{"formula": "Rb4AlIn2GaAs4O2", "sg": "P1", "xc": "hybrid DFT (HSE06)", "energy of mixing from Rb2InGaAs2O and Rb2AlInAs2O in the Cm structure [meV/atom]": 0.633}